OH-terminated wz-CoO(0001), 5.7 bridge-bonded OH per nm², a model for cobalt's native oxide, reaction Ru(EtCp)2 → C14H17Ru* + H* (by C-H scission, and then H2O leaves to the gas; Ru(EtCp)2 = bis(ethylcyclopentadienyl)ruthenium) at a full inhibitor layer of (dimethylamino)trimethylsilane (bound by SiMe3(NMe2) + H* → SiC3H9* + C2H7N; 2.8 per nm²), 1.40 nm² supercell by rev-vdW-DF2//r²SCAN+rVV10 (remark: not checked against measurements; from a constrained structure, not a true saddle; the highest top is that of the by-product's leaving; the true top may be higher; this method nearly closes the oxide's gap) -> ETS relative to the separated reactants 2.37 eV, transition-state energy relative to the adsorbed state 2.92 eV, energy of an earlier top, at which the bonds change (relative to the separated reactants) 1.99 eV